Calculated properties

Formula & Case & Method & Remark & Result \\
\hline
amorphous SiO$_{2}$ with a surface OH concentration of 4.1 per nm² & reaction O-H* + O-W(NtBu)2(NMe2)* → (O)2W(NtBu)2* + HNMe2 (later ligand exchange; following O-H* + W(NtBu)2(NMe2)2 → O-W(NtBu)2(NMe2)* + HNMe2; the grafted W is bonded to one O of the surface), surface cell area 1.45 nm² & r2SCAN+rVV10 & one patch of a glass that a learned potential made & Bader charge of the reacting O atom at the transition state -1.57 e; Bader charge of the reacting H atom at the transition state 0.55 e; Bader charge of the reacting W atom at the transition state 2.51 e; Bader charge of the reacting N atom at the transition state -1.21 e \\
OH-terminated amorphous Al$_{2}$O$_{3}$ (7.2 OH nm⁻²) & reaction GeH4 → GeH3* + H*, 1.11 nm² surface unit cell & r2SCAN+rVV10 & one patch of a glass that a learned potential made; the slab has a lower form & Bader charge of the reacting O atom at the transition state -1.47 e; Bader charge of the reacting Al atom at the transition state 2.56 e; Bader charge of the reacting Ge atom at the transition state 1.57 e; Bader charge of the reacting H atom at the transition state -0.67 e \\
OH-terminated amorphous HfO$_{2}$ (6.7 OH nm⁻²) & reaction GeH4 → GeH3* + H*, 1.19 nm² surface unit cell & r2SCAN+rVV10 & one patch of a glass that a learned potential made & Bader charge of the reacting O atom at the transition state -1.36 e; Bader charge of the reacting Hf atom at the transition state 2.64 e; Bader charge of the reacting Ge atom at the transition state 1.63 e; Bader charge of the reacting H atom at the transition state -0.57 e \\